First-principles data

a-SiO2 with 4.1 surface OH sites per nm², loss peak (mostly the O-H stretch of OH bonded to Si; the higher in wavenumber of 2 such) in the infrared difference spectrum (after less before, reacting groups only, field normal to the surface, 20 cm-1 line width) of the step O-H* + SiH2I2 → O-SiH2I* + HI, cell covering 1.5 square nanometres by r2SCAN+rVV10 (remark: not checked against measurements; one small patch, and a learned potential made the glass; the product may have lower forms) => loss of infrared intensity per cell, expressed as that of a single line of equal height 60 km/mol